SiO₂(001) [P4₁2₁2] with a hexagonal Tl(0001) overlayer; r2SCAN+rVV10 (remark: this method failed a lab check: work of separation); work of separation 1.21 J m⁻²
trigonal BaMg₂P₂(0001) with a monoclinic MoO₂(10-1) overlayer; r2SCAN+rVV10 (remark: this method failed a lab check: work of separation); work of separation 0.94 J m⁻²
Fm-3m SnTe(110) on Pm-3m Sr3BiN(110); r2SCAN+rVV10; work of separation 0.67 J m⁻²; shortest interatomic distance across the interface 3.22 Å; potential step due to the interface dipole 2.45 eV
cubic LaAlO₃(110) with an orthorhombic SrTa₂O₆(100) overlayer; r2SCAN+rVV10; work of separation 3.11 J m⁻²; shortest interatomic distance across the interface 1.93 Å; potential step due to the interface dipole -0.73 eV
cubic Cu₃TaSe₄(110) with a tetragonal FePt(001) overlayer; r2SCAN+rVV10 (remark: this method failed a lab check: work of separation); work of separation 1.95 J m⁻²
cubic PrCd(111) with a hexagonal Ta₂AlC(0001) overlayer; r2SCAN+rVV10; work of separation 3.01 J m⁻²; shortest interatomic distance across the interface 2.92 Å; work function of Ta₂AlC minus that of PrCd 1.35 eV
hexagonal GaN(11-20) with a tetragonal MgGeP₂(100) overlayer; r2SCAN+rVV10; work of separation 1.63 J m⁻²; shortest interatomic distance across the interface 1.77 Å; potential step due to the interface dipole 1.18 eV
orthorhombic CdP₂(010) with a cubic PbTe(100) overlayer; r2SCAN+rVV10; work of separation 0.50 J m⁻²; shortest interatomic distance across the interface 2.79 Å; potential step due to the interface dipole 0.22 eV
YAlO₃(100) covered by Rh(111); r2SCAN+rVV10 (remark: this method failed a lab check: a work of adhesion's change between two substrates); work of separation 1.54 J m⁻²; Wad (capped at 2γ_metal) 1.54 J m⁻²; angle of contact 115 deg
Ir(001) on Ta3N5(110) (pseudobrookite structure); r2SCAN+rVV10 (remark: this method failed its lab check); work of separation 2.43 J m⁻²; Wad (capped at 2γ_metal) 2.43 J m⁻²; angle of contact 108 deg
rhombohedral Sb₂Te₂Se(0001) with a hexagonal WSe₂(0001) overlayer; r2SCAN+rVV10; work of separation 0.29 J m⁻²; shortest interatomic distance across the interface 3.66 Å; potential step due to the interface dipole -0.01 eV
I-42d AgAlS2(103) on Pnma GeS(001); r2SCAN+rVV10; work of separation 0.49 J m⁻²; shortest interatomic distance across the interface 2.24 Å; potential step due to the interface dipole 0.94 eV